Simulation summary

When NbWMo2S8 [P3m1] ((0001) in-plane biaxial strain of +1%) is calculated with optB88-vdW (remark: doubtful), the mean density of states in a window of roughly ±0.4 eV centred on E_F is 0.191 states/eV per atom.